Compound & Space group & Case & Theory & Calculated E$_{gap}$ [eV] & observed \\
\hline
high quartz (silicon(IV) oxide) & - & +3% (11$\bar{2}$0) biaxial strain, out-of-plane dimension fixed & PBE+D3(BJ) & 5.13 & unstrained SiO2 (phase not stated): band gap = 9.0 eV (indirect) \\
B$_2$C$_2$Mg & Pnnm & - & HSEsol & 2.19 & - \\